Simulation summary

Formula	Case	Functional	Remark	O extraction energy from the stoichiometric interface (μO from O2 at 0 K, no correction applied) [eV per O removed]
metal-ferroelectric-metal stack of (001)-oriented Pca2_1 Hf0.5Zr0.5O2 and Si-terminated CoSi2(001) at zero bias	8 cation planes thick, ordered alloy, fluorite-type CoSi2 strained to fit the film, abrupt single-domain model, polarization counted from cubic fluorite, with 1/2 O removed for each outermost cation at its top interface, polarized toward the top interface	PBEsol with a finer k-mesh on r2SCAN+rVV10 geometries	not checked against measurements; the electrode is strained by up to 5.1%; includes any change in the interface's reconstruction	4.48